Computed values

Al2 Co1 Ni1 in P4/mmm by r²SCAN → optical absorption per unit volume of a small spherical particle in water between 400 and 700 nm 18 μm²/μm³, optical absorption per unit volume of a small spherical particle in water between 700 and 1350 nm 10 μm²/μm³
Al11 Hf5 in P4mm by r²SCAN → optical absorption per unit volume of a small spherical particle in water between 400 and 700 nm 11 μm²/μm³, optical absorption per unit volume of a small spherical particle in water between 700 and 1350 nm 4.3 μm²/μm³
Al3 Ge2 Pt1 Zr3 in P-62m by r²SCAN → optical absorption per unit volume of a small spherical particle in water between 400 and 700 nm 12 μm²/μm³, optical absorption per unit volume of a small spherical particle in water between 700 and 1350 nm 4.2 μm²/μm³
Al23 Ni6 Yb4 in C2/m by r²SCAN → optical absorption per unit volume of a small spherical particle in water between 400 and 700 nm 11 μm²/μm³, optical absorption per unit volume of a small spherical particle in water between 700 and 1350 nm 4.3 μm²/μm³
H4 Lu1 Ru1 in Ama2 by r²SCAN → optical absorption per unit volume of a small spherical particle in water between 400 and 700 nm 14 μm²/μm³, optical absorption per unit volume of a small spherical particle in water between 700 and 1350 nm 4.5 μm²/μm³
Pd5 Sb1 Sn1 in P4/mmm by r²SCAN → optical absorption per unit volume of a small spherical particle in water between 400 and 700 nm 20 μm²/μm³, optical absorption per unit volume of a small spherical particle in water between 700 and 1350 nm 4.2 μm²/μm³
RuInSn in P4/nmm by r²SCAN → optical absorption per unit volume of a small spherical particle in water between 400 and 700 nm 10 μm²/μm³, optical absorption per unit volume of a small spherical particle in water between 700 and 1350 nm 3.8 μm²/μm³
RhPt2Zn8 in Immm by r²SCAN → optical absorption per unit volume of a small spherical particle in water between 400 and 700 nm 19 μm²/μm³, optical absorption per unit volume of a small spherical particle in water between 700 and 1350 nm 5.1 μm²/μm³
Hf1 Ir1 Ru1 Zr1 in F-43m by r²SCAN → optical absorption per unit volume of a small spherical particle in water between 400 and 700 nm 12 μm²/μm³, optical absorption per unit volume of a small spherical particle in water between 700 and 1350 nm 7.8 μm²/μm³
Hg1 Li4 in I4/m by r²SCAN → optical absorption per unit volume of a small spherical particle in water between 400 and 700 nm 44 μm²/μm³, optical absorption per unit volume of a small spherical particle in water between 700 and 1350 nm 2.7 μm²/μm³
Pt2 Sc4 Zn5 in P2/m by r²SCAN → optical absorption per unit volume of a small spherical particle in water between 400 and 700 nm 22 μm²/μm³, optical absorption per unit volume of a small spherical particle in water between 700 and 1350 nm 4.7 μm²/μm³
Ge3 La2 Pt1 in Fmmm by r²SCAN → optical absorption per unit volume of a small spherical particle in water between 400 and 700 nm 13 μm²/μm³, optical absorption per unit volume of a small spherical particle in water between 700 and 1350 nm 5.8 μm²/μm³